{"formula": "K8Ag2MoS8", "sg": "C2", "case": "(11-2) surface", "xc": "r2SCAN", "γ_surf [J/m2]": 0.20}